Computed values

We ran B3LYP-D4/C-PCM with no outer waters on [NbCl₆]- in aqueous media (oct., spin mult. 1) and found that its r(Nb–Cl) is 2.380 Å.